Crystal; Symmetry; System; Functional; Result
AlIn3P4; P-43m; -; r²SCAN; frequency of the lowest Γ-point optical mode (negative values denote imaginary frequencies) 70.09 cm-1
TlInTe5; I-4; I-4-ordered, unlike-pair fraction 100%; PBE0; calculated bandgap energy 1.4 eV
Sc2YN3; I4/mmm; -; GGA-PBEsol; formation energy from the elements -2.0 eV atom⁻¹
YScGaN3; P3m1; -; PET-MAD-S 1.6 (machine-learned potential); "arithmetic mean of the Voigt and Reuss shear moduli 82.98 GPa; VRH-averaged elastic modulus E 216.9 GPa; elastic stiffness c11 346.4 GPa; elastic stiffness c12 135.6 GPa; elastic stiffness c13 87.06 GPa; elastic stiffness c33 376.3 GPa"
CdGaGeH; P3m1; -; WC; calculated bandgap energy 0.0 eV
GeTiO4; Cmmm; -; LDA; calculated direct gap E_g,dir 1.091 eV
Ni2CuSn; Ama2; -; GGA-PBEsol; distance from Cu to its farthest first-shell neighbor 2.795 Å
NiCoIn; P6_3/mmc; under 4 GPa; MACE-MPA-0 (machine-learned potential); atomic volume 14 A^3/atom